Relaxed structures from a DFT study of an extra Ar atom in amorphous TiN

They can include metastable forms, forms that only their symmetry keeps from distorting, and reference structures, such as a clean host or a free molecule. Many lattices were held, and may come from another functional. Learned potentials proposed many of the starting structures, and made any amorphous part.

A cell of the glass with one added Ar atom (1 Ar, 60 N and 60 Ti atoms), relaxed in r2SCAN:
121
Lattice="11.0382 0.2259 -0.02 0.2262 10.638 0.0944 -0.0245 0.095 10.9159" pbc="T T T"
Ti 6.392 4.583 0.294
Ti 5.329 10.006 0.415
N 3.588 0.801 0.499
N 2.037 4.158 0.505
Ti 3.323 7.924 0.495
N 7.144 9.109 0.453
Ti 8.937 7.904 0.64
N 1.648 8.836 0.69
N 9.737 9.727 0.695
Ti 10.117 1.037 0.904
N 5.224 3.005 0.938
Ti 1.82 0.095 0.975
N 10.662 3.096 1.148
Ti 1.339 5.949 1.095
N 10.597 7.179 1.28
Ti 6.386 7.369 1.345
N 7.948 4.006 1.483
Ti 3.84 4.531 1.529
N 4.77 8.524 1.797
Ti 11.207 8.98 1.918
N 2.982 6.385 1.983
Ti 7.952 10.239 1.992
Ti 4.179 1.632 2.213
Ti 6.753 2.423 2.166
N 5.565 5.423 2.22
Ti 1.277 3.362 2.293
N 8.095 6.93 2.299
N 5.942 0.487 2.404
N 8.607 1.437 2.407
N 0.709 10.645 2.506
Ti 9.45 3.255 2.6
N 0.689 5.131 2.861
N 3.237 3.367 3.001
Ti 10.017 6.514 3.034
Ti 7.384 5.214 3.068
Ti 4.52 6.893 3.192
Ti 5.108 9.596 3.441
Ti 9.998 0.498 3.627
N 0.215 7.805 3.691
N 8.895 9.641 3.683
N 3.362 0.528 3.78
Ti 1.788 6.705 3.753
N 3.016 8.309 3.896
N 0.512 2.37 3.998
N 9.205 4.774 4.022
Ti 7.632 8.106 3.973
N 6.765 3.01 4.087
Ti 4.919 4.02 4.08
Ti 7.265 0.748 4.28
Ti 2.071 9.95 4.362
Ti 2.592 2.394 4.582
Ti 0.262 4.316 4.705
N 5.706 7.965 4.745
N 4.18 5.773 4.991
Ti 10.137 8.717 5.106
N 8.971 1.406 5.206
Ti 8.474 3.336 5.332
N 0.218 10.24 5.276
N 1.288 5.894 5.406
N 4.406 2.529 5.475
Ti 3.848 8.091 5.634
Ti 4.148 0.388 5.737
Ti 10.853 1.897 5.706
Ti 8.64 6.055 5.699
Ti 6.024 6.209 5.793
N 8.294 8.06 5.899
N 6.272 0.538 6.129
Ti 6.164 2.549 6.152
N 2.134 3.446 6.188
N 2.734 9.711 6.17
N 10.34 3.992 6.346
Ti 6.542 9.14 6.296
N 7.193 4.452 6.45
Ti 2.878 5.419 6.523
Ti 11.036 6.186 6.856
Ti 8.275 0.482 7.026
N 11.121 8.134 7.069
Ti 0.743 9.798 7.111
N 3.309 7.344 7.441
N 0.653 1.246 7.483
Ti 3.654 2.726 7.458
N 8.511 2.276 7.621
Ti 0.859 3.359 7.722
N 9.154 6.188 7.674
N 3.662 0.658 7.763
Ti 9.138 8.316 7.779
N 6.228 6.705 7.865
Ti 9.051 4.133 7.952
N 4.058 4.779 8.023
Ti 5.632 0.475 8.128
Ti 5.99 4.51 8.092
N 1.377 5.32 8.086
Ti 3.588 9.29 8.057
N 7.345 9.626 8.132
N 5.54 2.544 8.166
N 9.924 10.233 8.447
Ti 1.684 7.341 8.496
Ti 1.944 0.813 8.855
Ti 10.103 1.511 8.904
N 1.826 9.392 8.862
Ti 7.742 6.249 9.108
Ti 4.529 6.675 9.073
Ti 7.271 2.295 9.236
N 2.525 2.724 9.185
N 10.494 3.527 9.238
N 7.556 4.285 9.471
Ti 2.67 4.736 9.481
Ti 6.496 8.378 9.487
N 8.645 7.959 9.667
N 4.534 8.792 9.846
Ar 10.665 6.028 10.023
Ti 8.273 10.282 9.955
N 6.029 0.855 10.084
N 2.681 6.635 10.148
Ti 0.244 9.595 10.06
Ti 4.556 2.193 10.255
N 0.554 0.819 10.386
N 8.68 1.67 10.462
Ti 0.896 2.813 10.542
N 6.172 6.59 10.518
Ti 9.08 3.579 10.761

A cell of the glass after its guest was taken out (60 N and 60 Ti atoms), relaxed in r2SCAN:
120
Lattice="11.0382 0.2259 -0.02 0.2262 10.638 0.0944 -0.0245 0.095 10.9159" pbc="T T T"
Ti 6.409 4.588 0.316
N 7.142 9.096 0.434
Ti 5.326 9.997 0.412
N 3.588 0.798 0.506
N 2.054 4.132 0.51
Ti 3.326 7.917 0.515
Ti 8.977 7.825 0.581
N 1.657 8.838 0.65
N 9.737 9.688 0.671
Ti 10.101 1.023 0.899
N 5.23 3.004 0.942
Ti 1.811 0.088 0.965
Ti 1.367 5.919 1.005
N 10.626 6.986 1.001
N 10.666 3.07 1.177
Ti 6.398 7.37 1.348
N 7.953 3.993 1.509
Ti 3.862 4.529 1.553
N 4.774 8.524 1.815
Ti 11.205 8.943 1.847
N 2.984 6.382 1.983
Ti 7.944 10.197 1.985
Ti 4.179 1.631 2.221
Ti 6.758 2.413 2.173
N 5.565 5.424 2.244
Ti 1.287 3.355 2.308
N 8.119 6.922 2.261
N 5.949 0.478 2.408
N 8.601 1.406 2.409
N 0.69 10.596 2.486
Ti 9.452 3.219 2.628
N 0.716 5.115 2.843
Ti 10.021 6.44 2.906
N 3.249 3.373 3.019
Ti 7.39 5.202 3.081
Ti 4.505 6.897 3.2
Ti 5.122 9.607 3.445
Ti 9.984 0.44 3.624
N 11.154 7.967 3.56
Ti 1.74 6.708 3.725
N 8.865 9.624 3.702
N 3.385 0.544 3.796
N 2.966 8.311 3.905
N 0.539 2.379 4.008
N 9.221 4.767 4.02
Ti 7.624 8.078 3.963
N 6.771 3.018 4.092
Ti 4.928 4.03 4.101
Ti 7.274 0.739 4.279
Ti 2.084 9.982 4.369
Ti 2.601 2.414 4.607
Ti 0.268 4.342 4.718
N 5.697 7.98 4.743
N 4.191 5.787 5.019
Ti 10.148 8.659 5.088
N 8.982 1.404 5.194
N 0.219 10.21 5.262
Ti 8.479 3.331 5.353
N 1.279 5.934 5.411
N 4.41 2.546 5.501
Ti 3.834 8.099 5.634
Ti 10.855 1.903 5.696
Ti 8.659 6.027 5.699
Ti 4.154 0.402 5.75
Ti 6.044 6.235 5.808
N 8.275 8.018 5.892
N 6.277 0.551 6.132
Ti 6.17 2.557 6.173
N 2.137 3.492 6.21
N 2.739 9.728 6.177
Ti 6.552 9.153 6.29
N 10.336 4.012 6.354
N 7.186 4.471 6.452
Ti 2.879 5.446 6.53
Ti 11.022 6.195 6.895
Ti 8.284 0.502 7.028
N 11.118 8.145 7.071
Ti 0.737 9.807 7.106
N 0.647 1.268 7.478
Ti 3.653 2.752 7.473
N 3.287 7.354 7.454
N 8.515 2.304 7.623
Ti 0.849 3.375 7.735
N 9.17 6.198 7.704
N 3.666 0.671 7.781
Ti 9.143 8.308 7.764
N 6.234 6.704 7.893
Ti 9.069 4.165 7.987
N 4.046 4.799 8.047
Ti 5.639 0.479 8.136
Ti 5.991 4.538 8.098
Ti 3.58 9.3 8.06
N 7.346 9.633 8.125
N 5.541 2.56 8.181
N 1.313 5.351 8.168
N 9.923 10.261 8.435
Ti 1.656 7.351 8.527
Ti 1.934 0.833 8.851
Ti 10.098 1.547 8.911
N 1.818 9.408 8.857
Ti 7.776 6.248 9.142
Ti 4.512 6.687 9.074
Ti 7.279 2.312 9.241
N 2.51 2.736 9.186
N 10.502 3.63 9.284
N 7.549 4.289 9.484
Ti 2.643 4.745 9.496
Ti 6.493 8.367 9.473
N 8.654 7.975 9.631
N 4.53 8.785 9.852
Ti 0.227 9.606 10.034
Ti 8.275 10.27 9.953
N 6.037 0.858 10.09
N 2.665 6.635 10.172
Ti 4.56 2.186 10.263
N 0.546 0.832 10.386
N 8.69 1.702 10.462
N 6.165 6.586 10.527
Ti 0.88 2.831 10.552
Ti 9.1 3.633 10.79

A cell of the glass after its guest was taken out (60 N and 60 Ti atoms), relaxed in r2SCAN:
120
Lattice="11.0382 0.2259 -0.02 0.2262 10.638 0.0944 -0.0245 0.095 10.9159" pbc="T T T"
Ti 6.378 4.585 0.332
N 7.264 8.992 0.302
N 3.553 0.751 0.499
N 1.982 4.194 0.513
Ti 3.384 7.937 0.487
Ti 5.409 10.033 0.496
N 9.727 9.715 0.608
N 1.635 8.749 0.719
Ti 10.088 1.013 0.874
N 5.173 3.005 0.911
Ti 1.359 6.039 0.956
Ti 2.017 10.655 1.043
N 10.642 3.071 1.188
N 10.559 7.02 1.219
Ti 6.521 7.374 1.282
N 7.918 3.985 1.518
Ti 3.814 4.52 1.553
N 4.873 8.456 1.789
Ti 11.135 8.931 1.882
N 2.978 6.39 1.969
Ti 7.993 10.105 1.958
Ti 6.728 2.367 2.136
Ti 4.151 1.606 2.218
N 5.554 5.422 2.195
N 5.953 0.402 2.341
Ti 1.232 3.419 2.315
N 8.582 1.384 2.394
N 8.064 6.901 2.415
N 0.68 10.614 2.481
Ti 9.417 3.207 2.644
N 0.705 5.148 2.885
N 3.206 3.344 3
Ti 9.981 6.477 3.022
Ti 7.358 5.161 3.098
Ti 4.514 6.865 3.172
Ti 5.09 9.565 3.444
Ti 9.977 0.463 3.605
N 0.185 7.779 3.647
N 8.883 9.605 3.692
N 3.369 0.536 3.802
Ti 1.766 6.687 3.76
N 3.023 8.322 3.86
N 0.479 2.396 4.004
Ti 7.625 8.076 4.03
N 6.75 2.998 4.088
Ti 4.906 3.973 4.093
N 9.185 4.778 4.057
Ti 7.256 0.736 4.241
Ti 2.062 9.955 4.32
Ti 2.561 2.398 4.591
Ti 0.238 4.334 4.753
N 5.706 7.969 4.759
N 4.104 5.801 4.974
Ti 10.167 8.677 5.129
N 8.947 1.403 5.198
N 11.238 10.469 5.235
Ti 8.447 3.354 5.375
N 1.249 5.906 5.433
N 4.378 2.508 5.496
Ti 3.823 8.098 5.626
Ti 10.818 1.912 5.706
Ti 4.143 0.365 5.756
Ti 8.59 6.105 5.79
Ti 5.962 6.185 5.785
N 8.367 8.138 5.977
N 6.268 0.482 6.148
Ti 6.146 2.515 6.166
N 2.096 3.47 6.191
N 2.715 9.717 6.157
N 10.307 4.035 6.379
Ti 6.578 9.068 6.389
N 7.139 4.469 6.454
Ti 2.847 5.536 6.556
Ti 10.978 6.202 6.899
N 11.163 8.183 6.928
Ti 8.25 0.5 7.041
Ti 0.816 9.814 7.047
N 3.235 7.359 7.428
N 0.641 1.284 7.48
Ti 3.613 2.774 7.454
N 8.479 2.315 7.616
Ti 0.823 3.379 7.727
N 3.634 0.653 7.782
N 9.134 6.227 7.782
N 6.181 6.76 7.82
Ti 9.053 4.172 8.002
Ti 9.316 8.371 8.005
Ti 5.931 4.514 8.076
N 3.999 4.794 8.054
Ti 3.539 9.251 8.072
Ti 5.6 0.455 8.155
N 5.505 2.535 8.181
N 1.27 5.363 8.167
N 7.411 9.62 8.233
N 9.92 10.329 8.395
Ti 1.375 7.387 8.671
Ti 1.914 0.845 8.863
Ti 10.082 1.57 8.914
N 1.801 9.428 8.862
Ti 4.432 6.689 8.991
Ti 7.678 6.222 9.115
Ti 7.238 2.339 9.23
N 2.486 2.743 9.203
N 10.489 3.652 9.294
Ti 6.459 8.361 9.444
N 7.508 4.3 9.482
Ti 2.577 4.762 9.486
N 10.639 7.859 9.58
N 4.538 8.818 9.803
Ti 11.184 9.774 9.967
Ti 8.199 10.456 10.009
N 6.048 0.869 10.11
N 2.687 6.637 10.175
Ti 4.514 2.148 10.255
N 0.55 0.845 10.404
N 8.672 1.765 10.464
N 6.099 6.574 10.499
Ti 0.852 2.857 10.556
Ti 9.07 3.665 10.796
Ti 9.264 7.918 10.965

A cell of the glass after its guest was taken out (60 N and 60 Ti atoms), relaxed in r2SCAN:
120
Lattice="11.0382 0.2259 -0.02 0.2262 10.638 0.0944 -0.0245 0.095 10.9159" pbc="T T T"
Ti 6.416 4.527 0.339
Ti 5.354 9.896 0.252
N 3.587 0.693 0.413
N 7.173 8.972 0.382
N 2.146 4.074 0.541
Ti 8.926 7.791 0.541
N 9.69 9.67 0.621
N 10.409 6.447 0.695
Ti 3.237 7.839 0.658
N 1.573 8.796 0.698
Ti 1.786 0.091 0.915
Ti 10.053 1.034 0.874
N 5.128 3.04 0.868
Ti 1.319 5.851 0.876
N 10.628 3.072 1.201
Ti 6.32 7.266 1.263
N 7.908 3.98 1.522
Ti 3.82 4.526 1.646
N 4.787 8.486 1.77
Ti 11.118 9.071 1.892
N 2.948 6.365 2.01
Ti 7.897 10.174 2.021
Ti 4.116 1.627 2.183
Ti 6.695 2.406 2.187
N 5.547 5.391 2.244
N 8.054 6.92 2.248
Ti 1.278 3.312 2.318
N 5.915 0.485 2.446
N 8.529 1.388 2.392
N 0.655 10.648 2.474
Ti 9.394 3.203 2.646
N 0.695 5.088 2.781
Ti 9.978 6.37 2.755
N 3.234 3.373 3.08
Ti 7.354 5.215 3.119
Ti 4.532 6.887 3.224
N 11.065 7.9 3.429
Ti 5.024 9.614 3.376
Ti 9.924 0.436 3.61
Ti 1.694 6.69 3.646
N 8.82 9.612 3.699
N 3.406 0.589 3.831
N 2.912 8.351 3.861
N 9.185 4.787 4.024
Ti 7.576 8.036 4.013
N 0.563 2.408 4.052
N 6.768 3.038 4.141
Ti 4.942 3.977 4.153
Ti 7.235 0.887 4.3
Ti 2.086 10.041 4.333
Ti 0.162 4.367 4.638
Ti 2.616 2.443 4.664
N 5.674 8.062 4.745
N 4.148 5.811 5.016
Ti 10.216 8.645 5.057
N 8.967 1.432 5.165
N 11.235 10.462 5.213
N 1.341 5.858 5.313
Ti 8.457 3.364 5.418
N 4.445 2.541 5.594
Ti 3.798 8.119 5.599
Ti 10.814 1.943 5.692
Ti 5.99 6.137 5.745
Ti 4.23 0.427 5.779
Ti 8.639 6.135 5.753
N 8.423 8.245 5.966
N 2.724 9.801 6.15
N 6.303 0.467 6.159
N 2.173 3.503 6.291
N 10.323 3.971 6.34
Ti 6.215 2.608 6.37
N 7.183 4.574 6.554
Ti 2.89 5.515 6.565
Ti 6.564 8.682 6.606
Ti 11.102 6.289 6.754
N 0.154 8.007 6.937
Ti 8.202 0.448 7.046
Ti 0.802 9.87 7.045
N 3.184 7.416 7.393
N 0.617 1.308 7.473
Ti 3.663 2.801 7.53
N 8.382 2.33 7.556
N 9.357 6.183 7.649
Ti 0.793 3.408 7.708
N 6.135 6.963 7.661
N 3.678 0.726 7.809
Ti 9.28 8.3 7.9
Ti 8.917 4.255 7.961
Ti 3.525 9.367 8.008
Ti 5.642 0.245 8.195
N 4.068 4.915 8.181
N 1.197 5.416 8.202
N 5.505 2.685 8.283
Ti 6.106 4.921 8.29
N 7.445 9.512 8.295
N 9.916 10.277 8.464
Ti 1.523 7.446 8.56
Ti 1.894 0.881 8.878
Ti 10.046 1.601 8.894
N 1.805 9.467 8.874
Ti 4.355 6.841 8.958
Ti 7.22 2.303 9.203
N 2.434 2.796 9.173
N 10.422 3.77 9.281
Ti 6.741 7.953 9.428
Ti 2.536 4.812 9.491
N 7.565 4.319 9.562
Ti 10.284 6.179 9.581
N 8.715 7.422 9.64
N 4.804 8.934 9.562
Ti 0.187 9.582 10.024
Ti 8.191 10.407 10.032
N 6.087 0.823 10.092
Ti 4.564 2.106 10.222
N 2.714 6.675 10.184
N 0.492 0.88 10.372
N 8.655 1.751 10.449
Ti 0.817 2.919 10.548
N 5.819 6.392 10.459
Ti 9.048 3.646 10.806

A cell of the glass after its guest was taken out (60 N and 60 Ti atoms), relaxed in r2SCAN:
120
Lattice="11.0382 0.2259 -0.02 0.2262 10.638 0.0944 -0.0245 0.095 10.9159" pbc="T T T"
N 7.265 8.887 0.244
Ti 9.196 7.778 0.305
Ti 5.425 9.909 0.254
N 3.593 0.642 0.42
Ti 6.361 4.5 0.353
N 2.215 4.016 0.617
N 10.16 5.931 0.558
N 9.681 9.748 0.612
N 1.555 8.899 0.726
Ti 10.044 1.07 0.845
Ti 3.107 7.789 0.832
Ti 1.768 0.151 0.907
Ti 1.267 5.701 0.941
N 5.136 2.962 0.993
Ti 6.388 7.258 1.135
N 10.632 3.072 1.198
N 7.855 3.936 1.527
N 4.811 8.403 1.688
Ti 3.834 4.437 1.754
Ti 11.093 9.09 1.906
N 5.568 5.528 1.952
Ti 7.94 10.133 1.967
N 2.907 6.268 2.092
Ti 4.101 1.544 2.188
Ti 6.723 2.353 2.223
N 8.036 6.905 2.179
N 0.392 0.057 2.39
N 5.921 0.403 2.401
N 8.536 1.381 2.357
Ti 1.245 3.233 2.357
Ti 9.377 3.205 2.636
Ti 9.942 6.352 2.629
N 0.666 5.06 2.788
N 3.2 3.2 3.122
Ti 7.269 5.21 3.071
Ti 4.553 6.809 3.2
Ti 4.968 9.543 3.312
N 11.027 7.902 3.437
Ti 9.902 0.473 3.611
Ti 1.652 6.688 3.67
N 8.759 9.619 3.696
N 3.403 0.476 3.81
N 2.925 8.341 3.82
N 9.12 4.817 3.989
Ti 7.556 7.997 3.963
N 0.409 2.405 4.067
N 6.713 2.953 4.102
Ti 7.175 0.827 4.332
Ti 2.062 9.989 4.338
Ti 11.119 4.617 4.591
Ti 2.455 2.205 4.674
N 5.665 8.133 4.741
Ti 4.128 4.064 4.779
Ti 10.2 8.662 5.048
N 3.985 6.045 5.093
N 8.874 1.398 5.188
N 11.191 10.471 5.228
Ti 8.361 3.38 5.34
N 1.231 5.913 5.337
N 4.355 2.299 5.649
Ti 3.798 8.07 5.595
Ti 10.678 1.977 5.732
Ti 5.942 6.007 5.73
Ti 4.258 0.366 5.796
Ti 8.602 6.123 5.783
N 8.441 8.156 5.915
N 2.365 3.659 6.144
N 6.293 0.427 6.178
N 2.707 9.79 6.151
N 10.286 4.084 6.344
Ti 6.181 2.682 6.377
N 7.239 4.622 6.595
Ti 6.638 8.622 6.553
Ti 2.782 5.628 6.716
Ti 11.01 6.267 6.764
N 11.181 8.239 6.918
Ti 8.197 0.477 7.022
Ti 0.747 9.901 7.067
N 0.674 1.382 7.415
N 8.359 2.344 7.543
Ti 3.719 2.908 7.548
N 3.163 7.487 7.456
Ti 0.863 3.453 7.645
N 6.067 6.99 7.568
N 3.734 0.726 7.863
N 9.285 6.266 7.891
Ti 8.913 4.272 7.953
Ti 9.394 8.347 8.032
Ti 3.499 9.364 8.014
N 1.2 5.45 8.191
N 7.555 9.462 8.236
N 5.521 2.817 8.307
N 4.042 5 8.273
Ti 5.877 10.749 8.318
Ti 6.085 4.973 8.379
N 9.956 10.386 8.403
Ti 1.411 7.518 8.617
Ti 1.922 0.942 8.841
Ti 10.065 1.674 8.887
N 1.802 9.535 8.875
Ti 4.294 6.848 9.022
Ti 7.225 2.329 9.197
N 2.463 2.827 9.17
N 10.457 3.749 9.235
Ti 6.658 8.009 9.33
Ti 10.557 5.916 9.529
N 4.924 9.027 9.453
N 7.587 4.298 9.575
Ti 2.516 4.832 9.559
N 10.662 7.909 9.671
Ti 11.183 9.794 9.986
Ti 8.236 10.407 9.997
N 6.093 0.84 10.07
Ti 4.567 2.131 10.233
N 5.974 6.357 10.23
N 2.684 6.731 10.263
N 0.513 0.935 10.362
N 8.682 1.819 10.431
Ti 0.834 2.949 10.554
Ti 9.074 3.788 10.821

A cell of the glass with one added Ar atom (1 Ar, 60 N and 60 Ti atoms), relaxed in r2SCAN:
121
Lattice="11.0382 0.2259 -0.02 0.2262 10.638 0.0944 -0.0245 0.095 10.9159" pbc="T T T"
Ti 9.329 7.782 0.128
Ti 3.287 7.952 0.301
N 3.523 0.785 0.381
Ti 6.317 4.595 0.395
N 7.272 9.016 0.395
Ti 5.35 10.052 0.411
N 2.12 4.081 0.456
N 10.064 5.896 0.556
N 9.758 9.701 0.641
N 1.587 8.777 0.681
Ti 1.236 5.816 0.813
Ti 10.112 1.008 0.853
N 5.148 2.995 0.895
Ti 2.035 10.671 1.005
N 10.679 3.016 1.143
N 7.892 3.958 1.504
Ti 3.776 4.509 1.455
Ti 6.486 7.412 1.502
N 4.751 8.432 1.639
N 2.853 6.397 1.734
Ti 11.145 9.018 1.938
Ti 7.921 10.128 1.982
Ti 4.138 1.638 2.139
Ti 6.707 2.319 2.07
N 5.886 0.405 2.273
Ti 1.287 3.302 2.254
N 5.492 5.433 2.339
N 8.562 1.353 2.355
Ti 9.931 6.316 2.53
N 0.676 10.633 2.481
Ti 9.451 3.111 2.588
N 0.729 5.108 2.719
N 7.945 6.938 2.783
Ti 4.173 6.898 2.928
N 3.206 3.354 2.958
Ti 7.384 4.994 3.041
Ti 4.8 9.637 3.214
N 10.861 7.837 3.497
Ti 9.958 0.48 3.597
N 2.827 8.487 3.644
N 3.391 0.597 3.75
Ti 1.606 6.646 3.655
N 8.695 9.736 3.828
N 0.475 2.334 3.921
Ti 4.959 3.772 3.893
N 9.291 4.732 3.857
N 6.823 3.107 4.088
Ti 7.451 8.327 4.123
Ti 7.313 0.94 4.26
Ti 2.003 10.108 4.279
Ti 2.6 2.39 4.56
Ti 0.147 4.282 4.554
N 3.457 6.154 4.666
N 5.499 8.993 4.937
Ar 5.968 6.17 5.12
Ti 10.117 8.729 5.085
N 8.971 1.552 5.162
N 11.186 10.461 5.24
Ti 8.53 3.546 5.317
N 0.945 5.892 5.294
Ti 3.688 8.122 5.439
N 4.441 2.529 5.463
Ti 4.296 0.302 5.661
Ti 10.849 1.926 5.67
N 8.287 8.095 5.962
N 2.068 3.477 6.117
N 2.733 9.743 6.065
N 6.353 0.492 6.167
Ti 6.21 2.532 6.227
N 10.298 3.962 6.328
Ti 2.651 5.584 6.357
N 7.252 4.342 6.62
Ti 7.761 6.328 6.739
Ti 6.501 8.982 6.668
Ti 10.801 6.141 6.772
N 11.072 8.152 6.885
Ti 8.273 0.429 7.03
Ti 0.657 9.842 7.105
N 3.13 7.38 7.238
Ti 3.623 2.822 7.359
N 0.631 1.281 7.462
N 3.632 0.685 7.651
N 8.453 2.181 7.702
Ti 0.818 3.366 7.665
N 3.971 4.865 7.793
Ti 3.526 9.293 7.919
Ti 8.935 4.069 7.97
N 9.213 6.174 8.016
N 6.344 6.773 8.013
Ti 5.9 4.547 8.131
N 1.127 5.392 8.074
Ti 9.373 8.388 8.115
Ti 5.571 0.454 8.163
N 5.474 2.558 8.197
N 7.44 9.613 8.35
N 9.965 10.317 8.446
Ti 1.414 7.416 8.477
Ti 4.377 6.819 8.719
Ti 1.952 0.858 8.807
N 1.817 9.436 8.803
Ti 10.083 1.579 8.914
N 2.48 2.776 9.083
Ti 7.223 2.296 9.296
N 10.469 3.649 9.251
Ti 2.584 4.79 9.354
Ti 7.754 6.124 9.429
Ti 10.541 5.809 9.524
N 7.435 4.222 9.559
Ti 6.501 8.344 9.577
N 10.76 7.823 9.655
N 4.586 8.804 9.708
N 2.755 6.646 9.973
Ti 0.221 9.494 10.018
N 6.023 0.869 10.103
Ti 8.278 10.414 10.054
Ti 4.485 2.223 10.195
N 0.578 0.844 10.374
N 8.68 1.736 10.485
Ti 0.881 2.878 10.503
N 6.386 6.608 10.735
Ti 9.089 3.725 10.82

A cell of the glass after its guest was taken out (60 N and 60 Ti atoms), relaxed in r2SCAN:
120
Lattice="11.0382 0.2259 -0.02 0.2262 10.638 0.0944 -0.0245 0.095 10.9159" pbc="T T T"
Ti 9.258 7.774 0.142
N 7.241 9.005 0.344
N 3.523 0.797 0.427
Ti 6.331 4.567 0.361
Ti 3.278 7.93 0.392
Ti 5.331 10.042 0.394
N 2.175 4.037 0.497
N 10.21 5.961 0.585
N 9.718 9.703 0.617
N 1.568 8.77 0.698
Ti 10.086 1.024 0.838
N 5.156 3 0.941
Ti 1.323 5.788 0.855
Ti 2.022 10.68 1.011
N 10.669 3.037 1.151
Ti 6.459 7.381 1.355
N 7.887 3.986 1.509
Ti 3.83 4.509 1.561
N 4.784 8.435 1.686
N 2.915 6.382 1.861
Ti 11.115 9.037 1.922
Ti 7.918 10.122 1.965
Ti 6.724 2.372 2.114
Ti 4.14 1.636 2.165
N 5.894 0.426 2.321
N 8.536 1.36 2.337
Ti 1.306 3.287 2.271
N 5.542 5.458 2.253
Ti 9.97 6.281 2.516
N 8.023 6.983 2.535
N 0.646 10.64 2.468
Ti 9.429 3.136 2.574
N 0.771 5.079 2.742
N 3.272 3.388 3.049
Ti 7.369 5.121 3.059
Ti 4.315 6.88 3.053
Ti 4.823 9.636 3.225
N 10.904 7.842 3.483
Ti 9.939 0.469 3.589
Ti 1.595 6.683 3.643
N 3.368 0.567 3.76
N 9.307 4.76 3.84
N 2.892 8.385 3.751
N 8.678 9.7 3.792
N 0.538 2.338 3.966
N 6.704 3.155 4.036
Ti 7.457 8.204 4.102
Ti 7.285 0.916 4.234
Ti 4.848 4.185 4.19
Ti 2.038 10.022 4.338
Ti 2.633 2.393 4.598
Ti 0.202 4.299 4.565
N 3.911 5.977 4.827
N 5.544 8.801 4.864
N 8.948 1.59 5.097
Ti 10.115 8.737 5.075
N 11.188 10.465 5.23
Ti 8.493 3.589 5.266
N 1.112 5.887 5.308
N 4.436 2.492 5.498
Ti 3.791 8.025 5.514
Ti 4.272 0.317 5.679
Ti 10.813 1.951 5.662
N 8.319 8.138 5.941
N 6.336 0.454 6.134
N 2.767 9.693 6.087
Ti 6.203 2.509 6.21
N 2.095 3.47 6.165
N 10.294 3.99 6.304
Ti 2.779 5.546 6.433
N 7.147 4.365 6.507
Ti 7.641 6.319 6.543
Ti 10.83 6.147 6.747
Ti 6.511 8.904 6.654
N 11.087 8.148 6.863
Ti 8.25 0.434 7.003
Ti 0.63 9.839 7.11
N 3.177 7.355 7.335
N 0.621 1.291 7.447
Ti 3.617 2.78 7.405
N 8.438 2.21 7.646
N 3.625 0.669 7.669
Ti 0.799 3.379 7.659
N 6.284 6.86 7.841
Ti 8.93 4.101 7.932
N 3.955 4.838 7.934
N 9.138 6.192 7.9
Ti 3.517 9.269 7.949
Ti 5.892 4.553 8.058
N 1.113 5.398 8.091
Ti 9.348 8.376 8.061
Ti 5.578 0.445 8.151
N 5.478 2.552 8.179
N 7.447 9.622 8.309
N 9.953 10.324 8.42
Ti 1.395 7.414 8.488
Ti 1.92 0.852 8.803
N 1.791 9.436 8.804
Ti 10.06 1.593 8.885
Ti 4.398 6.761 8.896
N 2.454 2.761 9.106
N 10.445 3.667 9.238
Ti 7.22 2.315 9.26
Ti 7.656 6.152 9.321
Ti 2.536 4.776 9.407
N 7.42 4.248 9.502
Ti 10.495 5.84 9.532
Ti 6.457 8.368 9.505
N 10.693 7.84 9.611
N 4.523 8.814 9.762
Ti 0.184 9.494 10.012
Ti 8.244 10.426 10.028
N 6.027 0.874 10.098
N 2.702 6.623 10.078
Ti 4.505 2.206 10.233
N 0.552 0.85 10.368
N 8.682 1.759 10.453
Ti 0.86 2.881 10.511
N 6.125 6.584 10.565
Ti 9.066 3.753 10.798
